Calculated properties

According to rev-vdW-DF2, CH2CHCH2O adsorbed on the Ni (111) facet has an adsorbate net charge from Bader charge analysis of -0.72 e, a work function change upon adsorption at one adsorbate per 0.85 nm² of -0.92 eV and a maximum harmonic vibrational wavenumber of the adsorbate of 3028 1/cm.
At the optB88-vdW//rev-vdW-DF2 level, C2H4 adsorbed on Al/Rh-terminated RhAl(110) precovered with 11.9 Al per nm² (1.01 nm² cell) (remark: the same calculation in rev-vdW-DF2 missed its lab check on clean surfaces) shows an adsorption energy ΔE_ads (exothermic negative) of -1.04 eV and an adsorption energy penalty vs. the clean surface (positive = weaker binding) of -0.01 eV.
According to r2SCAN on HSE06 geometries, Zr on La's site in hexagonal La2O3 in P-3m1 (charge 0, spin 1/2, about Cs symmetry, nucleus: Zr with 5 O at 2.06 to 2.17 Å, part of the defect and with the most spin) (remark: this charge is never the stable one) has an integrated spin magnetization in the atom's Voronoi volume of 0.294 electrons.
At the r2SCAN ΔSCF on r2SCAN+rVV10 geometries level, a C atom (bonded to 3 H and C; one of 2 alike) of intact adsorbed iPrOH on hydroxylated wurtzite ZnO(0001) with a bridging OH density of 5.6 × 10¹⁴ cm⁻² (adsorption density 0.92 nm⁻²) (remark: not checked against measurements; the slab has an unscreened polarization field; at best metastable, as a reacted form is lower; a bond of the surface opens) shows a C 1s chemical shift with respect to C bonded to 3 H and C in isopropyl alcohol vapor, averaged over 2 atoms of -1.82 eV, an initial-state part of the C 1s shift (relative to C bonded to 3 H and C in gaseous iPrOH, a mean over 2 such atoms) of -0.68 eV and a final-state (screening) part of the C 1s shift (relative to C bonded to 3 H and C in gaseous iPrOH, a mean over 2 such atoms) of -1.14 eV.
According to HSE06 band edges on the r2SCAN+rVV10 line-up, a wurtzite-structured Al0.67Sc0.33N(0001) thin film with ruthenium (0001) top and bottom electrodes shorted together (8 cation planes thick, ordered alloy with zigzag chains of the rarer cation, hcp Ru strained to fit the film, abrupt single-domain model, with 2/3 N added for each outermost cation at its top interface, polarized toward the top interface) (remark: this method missed its lab check) has a Schottky barrier for electrons ΦBn (P away from the contact) of 1.77 eV, a φBn at the interface where P points from the film into the electrode of 2.44 eV, a hole injection barrier at the electrode from which the polarization points away of 2.47 eV and a Φp (P pointing toward the interface) of 1.80 eV.
At the r2SCAN level, an O atom (bonded to 3 In and 1 Zn; 2.77 Å from the defect) at an O vacancy (charge +2; the missing O was bonded to 2 In, 1 Ga and 1 Zn; nearest metals Zn at 2.2 Å, Ga at 2.3 Å, In at 2.5 Å, In at 2.5 Å and Ga at 3.2 Å) in amorphous In-Ga-Zn oxide (In:Ga:Zn = 4:1:1) (remark: not checked against measurements; a learned potential made the glass; includes a lasting rearrangement of the glass; without the cell's charged background, about 0.2 eV higher per unit of positive charge; with the core hole its sign may differ) shows a ΔEB(O 1s, initial state) with respect to the pristine-film O average of -0.06 eV and an initial-state contribution to the O 1s binding energy shift, referenced to the same atom with no defect present of 0.12 eV.
At the r2SCAN level, an isolated 1.08 nm thick (001) slab of Al3Zr (zirconium trialuminide) in I4/mmm (D0_23, 7 layers, both faces aluminum-terminated, cutting plane 2.14 Å above the next aluminum/zirconium layer) (remark: not checked against measurements) shows an excess energy with respect to bulk at 0 K with metallic aluminum as the reference for surplus atoms of 0.280 eV per atom and an E_excess/A_nominal at 0 K (surplus atoms vs. metallic Al) of 1.40 J/m2.
According to binary-encounter-Bethe (BEB) theory on G0W0 levels//ωB97X-D3(BJ), gaseous HfCl2(OEt) (name: dichloro(ethoxo)hafnium) (remark: not checked against measurements) has an electron-impact ionization rate constant (Maxwellian EEDF, Te = 2 eV) of 7e-16 m³/s, an electron-impact ionization rate constant (Maxwellian EEDF, Te = 3 eV) of 4.7e-15 m³/s, an electron-impact ionization rate constant (Maxwellian EEDF, Te = 5 eV) of 2.8e-14 m³/s and an electron-impact ionization rate constant (Maxwellian EEDF, Te = 10 eV) of 1.4e-13 m³/s.
At the HSE06 level, In replacing Sn paired with N replacing O in rutile tin(IV) oxide (ground-state configuration in each charge state) (remark: the pair may not be bound; the supercell may bias an open shell's anisotropy; not checked against measurements) shows an algebraically smallest eigenvalue of Pij, the elastic dipole tensor, in the -1 charge state with EF at the valence-band edge (positive if the crystal expands) of 6.8 eV, a second-largest principal value of the elastic dipole tensor Pij at q = -1 with the Fermi level at the valence band edge (positive sign for expansion) of 11.4 eV and a largest elastic dipole eigenvalue at charge -1, Fermi energy at the valence-band maximum (positive if the lattice expands) of 12.8 eV.
According to PBEsol, the band of the Ru-C stretch of CH2 bonded to C and Ru (mixed with the skeletal bend at CH bonded to two C, Pt and Ru; one mode per cell) at the reacting site after the step Pt(MeCp)Me3 → C9H15Pt* + H* (Pt(MeCp)Me3 dissociates at a C-H bond of the ring's methyl) on clean Ru(0001) (A_cell = 1.0 nm²) (remark: not checked against measurements; the product may have lower forms) has an IR intensity per cell with the field normal to the surface of 19 km/mol.
At the r2SCAN+rVV10//rev-vdW-DF2 level, the reaction (MeCp)* → cyclo[C(CH2)CHCHCHCH]* + H* on Si-terminated HfSi(210) (axes b < c < a) (remark: the same calculation in rev-vdW-DF2 missed its lab check) shows an activation energy from the adsorbed reactant of 1.10 eV.
At the r2SCAN+rVV10 level, the band of the C-H stretch of CH3 bonded to Mo (one mode per cell) at the reacting site after the step O-MoCl4* + AlMe3 → O-MoMeCl3* + AlMe2Cl (earlier: MoCl5 binds at O-H and loses Cl as HCl) on α-cristobalite SiO2(101) with 4.9 single silanols per nm² (1.6 nm² cell) (remark: the product may have lower forms) shows a bond length averaged over the stretching bonds of 1.092 Å and a k∥ (Cartesian, interatomic, along the bond) of 30.7 eV/Å².